DFT results

- Mo(110) surface, no adsorbates or surface termination groups, reaction TiCl4 → TiCl3* + Cl* (dissociative adsorption), surface cell area 1.12 nm²: r2SCAN+rVV10 (remark: the path is probably at a poor site) zero-point vibrational energy (ZPVE) correction to the reaction energy of the product relative to the separated reactants 0.01 eV
- H2O impurity (one molecule, intact or as two OH) in underdense amorphous InGaZnO₄ (4.75 g/cm³), at a site beside a void where it rests at charge 0 as two hydroxyls, with O bonded to Zn at 2.03 Å, Zn at 2.07 Å, In at 2.20 Å, and O bonded to Zn at 1.95 Å, In at 2.19 Å, Fermi level at the conduction band minimum, against water vapour: DFT-HSE06 (remark: a learned potential made the glass; not checked against measurements, and a related check on crystals missed; without dispersion; one site in one model; includes a lasting rearrangement of the glass) E_form, charge state 0 -1.44 eV